Simulation summary

gas-phase dissociative electron attachment e⁻ + AlMe3(AsH3) → AlMe2(AsH3)⁻ (as loosely held pieces) + CH3
functional: B2GP-PLYP-D3(BJ)//ωB97X-D3(BJ)
remark: not checked against measurements; another form is lower in this method
thermochemical threshold energy at 0 K: 2.89 eV

gas-phase dissociative ionization e⁻ + SbCl2(OiPr) → SbCl2 + OiPr⁺ (rearranged) + 2 e⁻
functional: CCSD(T)//ωB97X-D3(BJ)
remark: not checked against measurements
thermochemical threshold energy at 0 K: 9.00 eV

gas-phase dissociative electron attachment e⁻ + Pd(NH2)(hfac) → Pd(NH2)⁻ + hfac, hfac: hexafluoroacetylacetonato
functional: PBE0-D3(BJ)//ωB97X-D3(BJ)
remark: not checked against measurements
thermochemical threshold energy at 0 K: 2.08 eV

LaCl2(thf)⁻/LaCl3(thf) DEA channel (gas phase, Cl atom loss, product anion as loosely associated fragments), thf: tetrahydrofuran
functional: r2SCAN-D4//ωB97X-D3(BJ)
remark: not checked against measurements
thermochemical threshold energy at 0 K: 5.14 eV

gas-phase dissociative ionization e⁻ + HfEt(NMe2) → HfEt + NMe2⁺ (rearranged) + 2 e⁻
functional: B2GP-PLYP-D3(BJ)//ωB97X-D3(BJ)
remark: not checked against measurements; the spin-orbit correction may lower a closed shell slightly too much
thermochemical threshold energy at 0 K: 9.85 eV

the gas-phase dissociative ionization e⁻ + Nb(NMe2)5 → Nb(NMe2)4 + NMe2⁺ (rearranged) + 2 e⁻
functional: r2SCAN-D4//ωB97X-D3(BJ)
remark: not checked against measurements
thermochemical threshold energy at 0 K: 8.12 eV

gas-phase dissociative ionization Pt(CO)3(py) + e⁻ → Pt(CO)3⁺ + C5H5N + 2 e⁻, py: pyridine
functional: PBE0-D3(BJ)//ωB97X-D3(BJ)
remark: not checked against measurements
thermochemical threshold energy at 0 K: 8.92 eV

gas-phase dissociative ionization e⁻ + W(CO)5(thf) → W(CO)4(thf)⁺ + CO + 2 e⁻, thf: tetrahydrofuran
functional: PBE0-D3(BJ)//ωB97X-D3(BJ)
remark: not checked against measurements
thermochemical threshold energy at 0 K: 8.87 eV

the gas-phase dissociative ionization e⁻ + SbMe2Ph → SbMe2 + Ph⁺ + 2 e⁻
functional: ωB97M-V//ωB97X-D3(BJ)
remark: not checked against measurements
thermochemical threshold energy at 0 K: 11.04 eV

the gas-phase dissociative electron attachment e⁻ + Y(OH)(OEt)2 → Y(OEt)2⁻ + OH
functional: PBE0-D3(BJ)//ωB97X-D3(BJ)
remark: not checked against measurements
thermochemical threshold energy at 0 K: 4.34 eV

gas-phase dissociative ionization e⁻ + PdCpH → PdH⁺ + Cp + 2 e⁻
functional: CCSD(T)//ωB97X-D3(BJ)
remark: not checked against measurements
thermochemical threshold energy at 0 K: 10.74 eV

gas-phase dissociative electron attachment e⁻ + ZrCl3(hfac) → ZrCl2(hfac) + Cl⁻, hfac: hexafluoroacetylacetonato
functional: ωB97M-V//ωB97X-D3(BJ)
remark: not checked against measurements
thermochemical threshold energy at 0 K: 0.12 eV